First-principles data

Calculations on KPa2ScP4 (R-3m) with DFT-r2SCAN yield a largest atomic magnetic moment of 0.43 μB, a μ_0M of 0.00 T and a lowest energy among non-FM spin configurations, referenced to FM of -27 meV per magnetic atom.

With DFT-r2SCAN, we obtain for FeMn15N20V4 (#83) a largest atomic magnetic moment of 3.52 μB, a μ_0M of 0.25 T, an absolute spin polarisation at the Fermi level of 13 % and a lowest energy among non-FM spin configurations, referenced to FM of -102 meV per magnetic atom.

Calculations on Gd4NiO13Si3 (#173) with DFT-r2SCAN (remark: the magnetic order is undecided) yield a largest atomic magnetic moment of 6.91 μB, a μ_0M of 0.09 T and a lowest energy among non-FM spin configurations, referenced to FM of -1 meV per magnetic atom.

With DFT-r2SCAN, we obtain for AuGe2Ni6 (#164) (remark: the magnetic order is undecided) a largest atomic magnetic moment of 0.15 μB, a μ_0M of 0.07 T, an absolute spin polarisation at the Fermi level of 59 % and a lowest energy among non-FM spin configurations, referenced to FM of 1 meV per magnetic atom.

Calculations on Ba2Cr4KP4 (#107) with r²SCAN+rVV10 (remark: the magnetic order is undecided) yield a largest atomic magnetic moment of 2.90 μB, a μ_0M of 0.00 T, an absolute spin polarisation at the Fermi level of 0.00 % and a lowest energy among non-FM spin configurations, referenced to FM of -123.2 meV per magnetic atom.

Calculations on Mg9Mo3O16 (#3) with r²SCAN+U (remark: the magnetic order is undecided) yield a largest atomic magnetic moment of 1.08 μB, a μ_0M of 0.00 T and a lowest energy among non-FM spin configurations, referenced to FM of -6 meV per magnetic atom.

With DFT-r2SCAN, we obtain for Ba7F48Ir8Pd (#1) (remark: the magnetic order is undecided) a largest atomic magnetic moment of 0.56 μB, a μ_0M of 0.05 T and a lowest energy among non-FM spin configurations, referenced to FM of 0.0 meV per magnetic atom.

Calculations on Rb5CuPu6Cl36 (R3) with r²SCAN+U (remark: the magnetic order is undecided) yield a largest atomic magnetic moment of 3.41 μB, a μ_0M of 0.04 T and a lowest energy among non-FM spin configurations, referenced to FM of -1 meV per magnetic atom.

Calculations on Mg7Co2O9 (Fm-3m) with r²SCAN+U yield a largest atomic magnetic moment of 2.61 μB, a μ_0M of 0.00 T and a lowest energy among non-FM spin configurations, referenced to FM of -7 meV per magnetic atom.

With DFT-r2SCAN, we obtain for Ba3O9Ru2 (#167) a largest atomic magnetic moment of 0.94 μB, a μ_0M of 0.23 T, an absolute spin polarisation at the Fermi level of 100 % and a lowest energy among non-FM spin configurations, referenced to FM of 9 meV per magnetic atom.

Calculations on Ni16Si7Sm6 (#225) with DFT-r2SCAN (remark: 4f moments left out; the magnetic order is undecided) yield a largest atomic magnetic moment of 0.28 μB, a μ_0M of 0.09 T, an absolute spin polarisation at the Fermi level of 16 % and a lowest energy among non-FM spin configurations, referenced to FM of 4 meV per magnetic atom.

With DFT-r2SCAN, we obtain for KTi3Mo10S26 (P63/m) (remark: the magnetic order is undecided) a largest atomic magnetic moment of 0.33 μB, a μ_0M of 0.00 T and a lowest energy among non-FM spin configurations, referenced to FM of -1 meV per magnetic atom.